| Crystal | Symmetry | Case | Theory | Result |
|---|---|---|---|---|
| NiAu4Ag | P4/mmm, tetragonal | +3% shear deformation between [100] and [001] | DFT-PBEsol | density of states within about 0.2 eV of the Fermi level 0.465 states/eV per atom; energy relative to the unstrained cell 2.457 meV/atom; shear stress 1.678 GPa |
| Pd4S | P-421c | +3.6% uniaxial strain along [100] | DFT-HSE06 | density of states within about 0.2 eV of the Fermi level 0.367 states/eV per atom; energy relative to the unstrained cell 6.136 meV/atom; uniaxial stress, positive in tension 3.696 GPa |